Calculated properties

Ba$_{2}$CdAs$_{2}$ in Cmc2$_{1}$; DD-RSH-CAM with spin-orbit coupling; computed DD-RSH-CAM minimum direct gap minus fundamental gap 0.00 eV